DFT results

Compound & System & Theory & Lowest optical phonon at the zone centre (negative if imaginary) [cm⁻¹] \\
\hline
rutile stannic oxide & uniaxial strain ε = +1.6% along [110] & hybrid DFT (HSE06) & 136.3 \\